underdense amorphous InGaZnO4 of density 5.24 g/cm³, O atom (bonded to 2 In and 1 Zn; 3.00 Å from the defect) at interstitial H (charge -1; as H on metal; nearest metals Ga at 1.6 Å, Zn at 1.8 Å, Ga at 3.0 Å, Zn at 3.2 Å and Ga at 3.3 Å); DFT-r2SCAN (remark: not checked against measurements; a learned potential made the glass; usually not the lowest form at this charge; without the cell's charged background, about 0.2 eV higher per unit of positive charge; with the core hole its sign may differ); initial-state O 1s binding-energy shift (relative to its element's mean in the defect-free film): -0.06 eV; initial-state O 1s binding-energy shift (relative to the same atom without the defect): 0.12 eV